Simulation summary

With MACE-MPA-0 (machine-learned potential), we obtain for InAl$_3$O$_6$ [Cm] a volume of 10.4 Å³/atom.
Calculations on the neutral point defect V$_{\mathrm{Li}}$ in CsLiMgS$_2$ [I$\bar{4}$m2] (25-atom supercell) with HSE06 yield a theoretical widest gap near the Fermi level of 3.974 eV, a theoretical gap between filled and empty levels of 0.195 eV, a net spin moment of the cell of 1 μB and a largest spin moment on one atom of 0.175 μB.
With PET-OMAD-S (machine-learned potential), we obtain for Nb$_2$Cu$_4$AlGa [P4/mmm] a volume of 13.6 Å³/atom.
Calculations on a neutral Si vacancy (3-fold site) in Zr3Ni2Si4 [C2/m] (27-atom cell) with rMS-RPBEl yield a density of states within about 0.4 eV of the Fermi level of 0.490 states/eV per atom.
Calculations on the (010) surface plane of Al$_2$Cu [P2$_1$/m] (slab thickness = 8.4 Å) with r²SCAN yield a surface energy of 1.07 J/m2.
With SevenNet-l3i5 (machine-learned potential), we obtain for the neutral point defect V$_{\mathrm{Ta}}$ in BaCaTa$_2$O$_6$ [P4/mmm] (40-atom cell, chemical potentials of the pure elements) a formation energy of -1.13 eV.
With r²SCAN, we obtain for the neutral point defect Y$_{\mathrm{Ca}}$ in CaYSe$_2$F [P4/nmm] (30-atom cell, chemical potentials of the pure elements) a formation energy of -1.13 eV.
Calculations on the point defect Si$_{\mathrm{P}}$ (next to 3 Al and 1 In) in InAl$_3$P$_2$As$_2$ [P1] (1 in every 12 substituted) with r²SCAN yield a substitution energy of 2.40 eV.